Simulation summary

We ran HSE06 hybrid DFT on the (0001) surface plane of Nb3 Ta4 (R-3m) (19.8-Å-thick slab) (remark: doubtful: it includes the strain energy of another functional's geometry) and found that its surface energy is 2.86 J/m².

We ran MACE-MPA-0 (machine-learned potential) on the (010) surface of CoTiRhSe4 (Cm) (5.2 Å film) and found that its surface energy is 0.52 J/m².

When the (1 1 0) surface plane of Co1 Ti4 Zn3 (P4/mmm) (8.5-Å-thick slab) is calculated with PET-OMat-S (machine-learned potential), the surface energy is 1.67 J/m².

When the (10-10) surface plane of Co3 Zn1 (R-3m) (5.8-Å-thick slab) is calculated with r2SCAN meta-GGA, the surface energy is 2.12 J/m².

When the (1 0 0) surface plane of Ag2 Se3 Si1 (Cmc21) (6.0-Å-thick slab) is calculated with r2SCAN meta-GGA, the surface energy is 0.16 J/m².

We ran r2SCAN meta-GGA on the (1 1 0) surface plane of F8 Fe2 Hf1 (I-42m) (10.4-Å-thick slab) and found that its surface energy is 0.86 J/m².

When the (0 1 0) surface plane of silver thiogallate (AgGaS2) (Pna21) (7.9-Å-thick slab) is calculated with DFT-LDA (remark: doubtful: it includes the strain energy of another functional's geometry), the surface energy is 0.50 J/m².

We ran MACE-MPA-0 (machine-learned potential) on the (1 1 0) surface plane of cadmium sulphide (CdS) (P42/mnm) (17.5-Å-thick slab) and found that its surface energy is 0.90 J/m².

We ran r2SCAN meta-GGA on the (0 1 0) surface plane of Ga4 Sr3 (Immm) (9.4-Å-thick slab) and found that its surface energy is 0.82 J/m².

We ran r2SCAN meta-GGA on the (110) surface of HgGeSe (Pmn21) (6.6 Å film) (remark: doubtful: it includes the strain energy of another functional's geometry) and found that its surface energy is 0.20 J/m².

We ran r²SCAN+SOC on the (1 1 0) surface plane of Ta2 Ti1 (I4/mmm) (7.0-Å-thick slab) and found that its surface energy is 2.34 J/m².

We ran DFT (PBEsol) on the (0 1 0) surface plane of Al1 Cl5 Y4 (C2/m) (3.7-Å-thick slab) and found that its surface energy is 0.58 J/m².

When the (10-10) surface plane of Ag3 La1 Zn2 (P63/mmc) (11.8-Å-thick slab) is calculated with HSE06 hybrid DFT (remark: doubtful: it includes the strain energy of another functional's geometry), the surface energy is 0.96 J/m².

When the (10-11) surface plane of Ir3 Zn2 (R-3m) (4.7-Å-thick slab) is calculated with HSE06 hybrid DFT (remark: doubtful: it includes the strain energy of another functional's geometry), the surface energy is 2.33 J/m².

When the (1 0 0) surface plane of Ge1 La1 Ti1 (P4/nmm) (10.3-Å-thick slab) is calculated with HSE12s (remark: doubtful: it includes the strain energy of another functional's geometry), the surface energy is 1.32 J/m².

We ran PET-MAD-S 1.6 (machine-learned potential) on the (0 0 1) surface plane of Nb2 Pt3 (Immm) (21.2-Å-thick slab) and found that its surface energy is 2.34 J/m².

When the (10-10) surface plane of Ca3 Ge2 In3 Pd1 (P-62m) (12.6-Å-thick slab) is calculated with HSE06 hybrid DFT (remark: doubtful: it includes the strain energy of another functional's geometry), the surface energy is 0.92 J/m².

We ran r2SCAN meta-GGA on the (1 0 0) surface plane of Ga2 La1 Pd1 Pt1 (P4/nmm) (8.6-Å-thick slab) and found that its surface energy is 1.20 J/m².

We ran HISS on the (1 1 0) surface plane of Co7 Ir1 Ni2 (C2/m) (9.8-Å-thick slab) (remark: doubtful: it includes the strain energy of another functional's geometry) and found that its surface energy is 2.00 J/m².

We ran DFT (PBEsol) on the (1 0 0) surface plane of Ba8 La1 (I4/mmm) (19.0-Å-thick slab) and found that its surface energy is 0.44 J/m².

When the (10-10) surface plane of Bi1 Cs2 I6 In1 (R-3) (7.7-Å-thick slab) is calculated with DFT (PBEsol), the surface energy is 0.13 J/m².

We ran OFR2 on the (1 1 0) surface plane of Co1 Ni1 Ti1 Zn1 (F-43m) (10.2-Å-thick slab) (remark: doubtful: it includes the strain energy of another functional's geometry) and found that its surface energy is 2.07 J/m².

We ran DFT (PBEsol) on the (11-20) surface plane of Ge3 Se3 Sn1 Te1 (R3m) (6.1-Å-thick slab) and found that its surface energy is 0.42 J/m².

When the (1 0 0) surface plane of Al4 Ga2 La1 (Cmmm) (4.2-Å-thick slab) is calculated with DFT-LDA (remark: doubtful: it includes the strain energy of another functional's geometry), the surface energy is 1.06 J/m².